| Compound | Symmetry | System | Method | Remark | Result | experimental value |
|---|---|---|---|---|---|---|
| LaYCo | Immm, #71 | at 6 GPa | r2SCAN | - | lowest optical phonon at the zone centre (negative if imaginary) 58.43 cm⁻¹ | - |
| Pd5PtGe3 | Amm2, #38 | - | HSE06 | - | calculated band gap 0.00 eV | - |
| Pd3PtAg2Ga2 | I4mm, #107 | - | PBEsol | - | bulk modulus 166 GPa | - |
| TiNb5Sb2 | P-4m2, #115 | - | r2SCAN | doubtful | resistivity at 300 K 131.2 μΩ cm | - |
| ordered In0.75Al0.25Sb | R3m, #160 | - | PBEsol | - | volume 33.2 Å³ per atom | - |
| Ga2CS | I-42d | -3.6% biaxial strain in the (100) plane | r2SCAN | - | calculated smallest direct gap 1.747 eV | - |
| TiNb2AlC2 | P6_3/mmc, #194 | - | HSE06 | - | density of states within about 0.4 eV of the Fermi level 0.245 states/eV per atom | - |
| Pt2AgGa2 | P-3m1 | - | rev-vdW-DF2 | - | density of states within about 0.2 eV of the Fermi level 0.342 states/eV per atom | - |
| Ni3Zn | P4/mmm, #123 | - | HSE06 | - | volume 11.5 Å³ per atom | - |
| Ga2AlP3 | I-4m2, #119 | (001) biaxial strain, ε∥ = +3%, ε⊥ = 0 | PBEsol | - | calculated smallest direct gap 1.406 eV | - |
| Zn3TeS2 | I2_12_12_1, #24 | (001)-plane biaxial strain: +2% | LDA | - | calculated smallest direct gap 0.691 eV | - |
| Ba2IrO4 | I4/mmm, #139 | under +1.2% shear between [100] and [001] | WC | - | density of states within about 0.2 eV of the Fermi level 0.537 states/eV per atom | - |
| ordered Si0.5Ge0.125Sn0.375 | R3m, #160 | (0001)-plane biaxial strain: -1% | PBEsol | without LO-TO splitting | top optical phonon 439 cm⁻¹ | - |
| CaZnGa2Al | I-4m2 | -1.5% biaxial strain in the (001) plane | LDA | - | density of states within about 0.2 eV of the Fermi level 0.204 states/eV per atom | - |
| Cu2SiS2Te | Imm2, #44 | - | revTPSS | - | hole mass (harmonic mean over directions) 0.332 m_e | - |
| ScPb | Cmcm, #63 | - | LAK | - | density of states within about 0.2 eV of the Fermi level 0.614 states/eV per atom; mean Fermi velocity 4.528 10⁵ m/s | - |
| low-cristobalite AlPO4 | C2221 | - | HSE06+BSE | - | binding energy of the lowest direct exciton 1.330 eV; refractive index at 589 nm with excitons 1.539 | AlPO4 (berlinite): refractive index 1.529 (at 589 nm, single tabulated index) |
| TiNbGe2Si2 | C2, #5 | - | MACE-MPA-0 (machine-learned potential) | - | volume 15.3 Å³ per atom | - |
| Ti2RhAl3 | P3m1, #156 | - | MS0 | - | energy of formation -0.37 eV per atom | - |
| Pb3Zn2STe4 | Cm, #8 | - | r2SCAN | - | volume 35.4 Å³ per atom | - |
| r-BN | R3m | -1% uniaxial strain along [11-20] | rev-vdW-DF2 | - | lowest optical phonon at the zone centre (negative if imaginary) 738.0 cm⁻¹; mean lattice thermal conductivity at 300 K 188.9 W/(m K); lattice thermal conductivity across the c axis at 300 K 280.0 W/(m K); mean lattice thermal conductivity at 300 K with a single isotope of each element 237.2 W/(m K) | unstrained BN (adamantine): thermal conductivity 760 W/(m K) (single crystal, 298 K); unstrained BN (h-BN, P63/mmc): thermal conductivity 390 W/(m K) (in the basal plane, 298 K) |
| In3Cr2NiO6 | C2/m, #12 | - | vdW-DF-cx+U | not the ground state | density of states within about 0.4 eV of the Fermi level 0.308 states/eV per atom; spin polarisation near the Fermi level 84.42 %; largest spin moment on one atom 2.928 μB | - |
| chalcopyrite CuGaSe2 | - | at 2 GPa | r2SCAN | - | lattice constant a 5.558 Å; lattice constant c 11.00 Å; density 5.692 g/cm³; mean distance to the nearest neighbour 2.391 Å; shortest distance from Ga to its first shell of neighbours 2.413 Å; longest distance from Ga to its first shell of neighbours 2.413 Å | CuGaSe2 (chalcopyrite, I-42d) at ambient pressure: a = 5.607, c = 10.99 Å, density 5.56 g/cm³ |
| Ca2CdTe3 | P-3m1, #164 | - | r2SCAN | - | density 5.123 g/cm³; mean distance to the nearest neighbour 3.122 Å; lattice constant a 4.451 Å; lattice constant c 10.87 Å; mean distance from the Cd site to its 6 nearest neighbours 3.072 Å | - |